Calculated properties

## monoclinic Cu8Ni3Pt5 (C2/m), gold substituting for platinum (site 1 of 3), site fraction 1/15
HISS results
density of states within about 0.4 eV of the Fermi level: 0.317 states/eV per atom

## tetragonal AlIn3Ag4Sr2 (P-4m2), neutral silver interstitial, supercell size: 30 atoms
vdW-DF-cx results
density of states within about 0.4 eV of the Fermi level: 0.466 states/eV per atom

## tetragonal Cs2TeCl4Br2 (I4/mmm)
DFT-HSE06 results
volume: 36 Å³ per atom

## monoclinic Ni6Pd2PtCa3 (C2/m), silver substituting for nickel, site fraction 1/18
DFT-HSE06 results
density of states within about 0.4 eV of the Fermi level: 0.276 states/eV per atom
spin polarisation near the Fermi level: -22.15 %
net spin moment of the cell: 9.571 μB
largest spin moment on one atom: 0.796 μB

## (100) tetragonal Al2Au2Zr surface (P4/nmm), 6.1 Å slab
DFT (LDA) results
remark: doubtful: it includes the strain energy of another functional's geometry
surface energy: 1.7 J/m²

## monoclinic Al4CuAg5 (Pm), neutral antisite silver on the aluminum sublattice (site 4 of 4), 40-atom supercell, referenced to the pure elements
DFT-HSE06 results
remark: doubtful: it includes the strain energy of another functional's geometry
defect formation energy: 0.3 eV

## tetragonal CrV3 (P4/mmm), iron substituting for chromium, site fraction 1/8
DFT-PBEsol results
density of states within about 0.4 eV of the Fermi level: 1.277 states/eV per atom

## Mo4TeSe2S5, 2D sheet
DFT-r2SCAN results
remark: doubtful
electron affinity: 4.0 eV

## (110) cubic RuTaLiSi surface (F-43m), 10.6 Å slab
DFT-PBEsol results
work function: 3.7 eV

## MgNaRbO2, (001) thin film, film thickness ~9 Å, plane indexed on the ordered lattice
DFT-r2SCAN results
electron affinity: 1.4 eV

## (001) monoclinic InWO4 surface (P2_1/c), 10.6 Å slab
DFT-r2SCAN results
electron affinity: 4.7 eV

## orthorhombic Bi2ZnBa2 (Cmc2_1)
DFT-PBEsol results
lattice constant a: 4.855 Å
lattice constant b: 18.05 Å
lattice constant c: 8.422 Å
density: 6.822 g/cm³
mean distance to the nearest neighbour: 3.107 Å
shortest distance between two atoms: 2.853 Å

## Pd2Ni12Ge7 (P-6), neutral Pd vacancy (site 1 of 2), 42-atom cell
DFT-r2SCAN results
density of states within about 0.4 eV of the Fermi level: 0.427 states/eV per atom

## Hf3Mn2Pd (P4/mmm), (110) surface, 4.5 Å film
DFT-HSE06 results
net moment: 0.8 μB per atom

## monoclinic Ga4CaO7 (C2/c), carbon substituting for oxygen (site 2 of 4), dopant: C, 7.14%
DFT-r2SCAN results
remark: doubtful: two programs disagree under PBEsol
largest spin moment on one atom: 1.107 μB

## trigonal Mo3TiSi2C6 (P3m1), boron substituting for carbon (site 5 of 6), site fraction 1/24
DFT-PBEsol results
remark: doubtful: the cell isn't fully relaxed
substitution energy: 0.6 eV